We ran r²SCAN+rVV10 on 52.7Ta2O5-47.3ZrO2 glass (mol%) (remark: a learned potential made the glass; this method failed its lab check; its conductivities tend to be low) and found that its thermal conductivity at 100 K from Allen-Feldman theory is 0.383 W/(m K), its thermal conductivity at 150 K from Allen-Feldman theory is 0.521 W/(m K), its thermal conductivity at 200 K from Allen-Feldman theory is 0.623 W/(m K), its thermal conductivity at 250 K from Allen-Feldman theory is 0.697 W/(m K), its thermal conductivity at 400 K from Allen-Feldman theory is 0.822 W/(m K) and its thermal conductivity at 500 K from Allen-Feldman theory is 0.864 W/(m K).
When amorphous Sb32Ge25Ga13Se30 is calculated with r²SCAN+rVV10 (remark: a learned potential made the glass; its conductivities tend to be high), the Cahill-Pohl minimum thermal conductivity at 300 K is 0.38 W/(m K), the κ_min (Cahill-Pohl, high-T limit) is 0.39 W/(m K), the longitudinal speed of sound is 3.03 km s⁻¹ and the transverse sound speed cT is 1.69 km s⁻¹.